Q: What does r²SCAN give for O in an interstitial position adjacent to substitutional C in diamond-cubic Ge (Fd-3m, #227) (at the measured lattice, charge 0, atom: Ge with 1 O at 1.77 Å, 1 C at 2.05 Å and 2 Ge at 2.49 Å, 1.8 Å from the defect)?
A: The QTAIM atomic charge of Ge in the ground state is 0.91 e and the Δq$_{Bader}$(Ge) relative to the pristine bulk is 0.91 e.